DFT results

reduced-density amorphous InGaZnO$_4$ (ρ = 5.53 g cm⁻³), O atom (neighbours Zn at 1.88 Å (which has 4 O), In at 2.07 Å (4 O), In at 2.18 Å (5 O); 3.01 Å from the defect) at an O vacancy holding one H (charge 0; as H on metal; the missing O was bonded to 4 In; nearest metals In at 2.1 Å, In at 2.2 Å, In at 2.6 Å, In at 2.7 Å and Ga at 3.6 Å) by HSE06 on r2SCAN geometries (remark: not checked against measurements; a learned potential made the glass; this form is never the stable one in HSE06) -> ¹⁷O isotropic hfcc -26.7 MHz, ¹⁷O hyperfine tensor eigenvalue closest to zero -16.0 MHz, principal ¹⁷O hyperfine coupling constant of intermediate magnitude -16.4 MHz, largest-magnitude principal component of the oxygen-17 hyperfine interaction -47.8 MHz